Calculated properties

[HSE06 hybrid DFT] beta-Si₃N₄ [P6₃/m], Si-site vacancy, charge 0, spin 1, about Cs symmetry, nucleus: N with 1 N at 1.50 Å and 2 Si at 1.73 to 1.77 Å, part of the defect, 3.86 Å from the atom with the most spin: isotropic ¹⁴N hyperfine coupling a = -0.19 MHz, axial ¹⁴N hyperfine coupling b (A∥ = a + 2b) = 0.06 MHz, quadrupole coupling eQVzz/h of ¹⁴N = 6.87 MHz, field-gradient asymmetry η = 0.82, net spin on the atom (in its Voronoi cell) = -0.001 electrons